DFT results

Calculations on orthorhombic Zn3Te2O in Cmc21, No. 36 with DFT (r2SCAN) yield an E_f of -0.79 eV/atom.
With DFT (PBEsol), we obtain for rhombohedral Al7AsSb6 in R3m, No. 160 an E_f of -0.15 eV/atom.